First-principles data

Calculations on Na on the Ca site (Na(Ca)) in Al2 Ca1 La1 Si2 (P-3m1, no. 164) (1 in 4) with LDA+SOC yield a density of states within about 0.4 eV of the Fermi energy of 0.445 states/eV per atom. Calculations on I1 K2 O6 Y1 (Fm-3m, no. 225) with DFT-r2SCAN yield an average volume per atom of 13.9 Å³/atom. With r2SCAN+rVV10, we obtain for Co on the Au site (Co(Au)) (site 2 of 4) in Ag1 Au9 In2 (P4/mmm, no. 123) (1 in 18) (remark: doubtful: it includes the strain energy of another functional's geometry) an energy of substitution of 0.62 eV. With DFT-HSE06, we obtain for Sb substituting for Te (next to 2 Nb and 1 V) in a sheet of Nb3VTe8 (4.17% Sb) (remark: not the ground state; doubtful: this k-mesh is coarse for a metal) a work function φ of 4.90 eV. With PET-OMAD-S (machine-learned potential), we obtain for Al6 Ta3 W2 (Cmmm, no. 65) (remark: doubtful: the cell and its end members may not have kept one structure) an enthalpy of mixing ΔH_mix from the Cmmm end members Ta5Al6 and W5Al6 of -2.214 meV/atom. Calculations on BaCuCrAs2 (I-4m2) with DFT (LDA) yield a density of states within about 0.2 eV of the Fermi energy of 0.536 states/eV per atom, a spin polarisation of the electronic states near the Fermi level of 71.57 % and a largest on-site spin moment of 2.509 μB. With HISS, we obtain for the As1 Co1 Te1 (0 0 1) surface (P2_13, no. 198) (14.8 Å film) a calculated band gap of 1.32 eV. Calculations on the neutral Rh vacancy (V(Rh)) (site 2 of 3) in Rh3 W1 (C2/m, no. 12) (32-atom cell, Rh-rich) with DFT-PBEsol yield a defect formation energy of 2.99 eV. With DFT-HSE06, we obtain for the (100) surface of Fe3Pt2Ni (C2/m) (6.4 Å film) a calculated band gap of 0.00 eV. Calculations on Rh5Zn4Si (P4/mmm) with DFT-PBEsol yield an elastic constant C33 of 275.4 GPa, an elastic constant C44 of 103.2 GPa, a Voigt-Reuss-Hill Poisson ratio ν_VRH of 0.319, a longitudinal sound speed in the polycrystalline material of 5.616 km s⁻¹, a polycrystalline transverse sound velocity of 2.898 km s⁻¹ and a θD from elastic constants of 411.1 K. Calculations on ordered Sr0.5Ca0.5UO4 (P2/m, no. 10) with DFT-r2SCAN yield a static relative permittivity of 19.1. With DFT-HSE06, we obtain for the Ga2 N1 Sc6 (1 1 1) surface (Fm-3m, no. 225) (5.0 Å film) a density of states within about 0.2 eV of the Fermi energy of 1.015 states/eV per atom. Calculations on Ni4 Pd1 Ti1 (F-43m, no. 216) with HSE12s yield a density of states within about 0.4 eV of the Fermi energy of 0.489 states/eV per atom. With PET-OMAD-S (machine-learned potential), we obtain for Au1 Co2 Na1 O4 (C2/m, no. 12) (remark: doubtful: the cell and its end members may not have kept one structure) an enthalpy of mixing ΔH_mix from the P63/mmc end members AuCoO2 and NaCoO2 of 93.25 meV/atom. Calculations on Sc substituting for Pd in pyrite-type PdN2 (Pa-3) (1 in 8) with DFT-r2SCAN (remark: doubtful) yield an a of 4.999 Å, a doped-site bond distance d_avg, averaged over the 6 nearest neighbours of 2.233 Å and a relative change in volume per atom of -1.523 %. Calculations on Nb1 Ta2 (P-3m1, no. 164) with PET-MAD-S 1.6 (machine-learned potential) yield a formation energy of -0.01 eV atom⁻¹.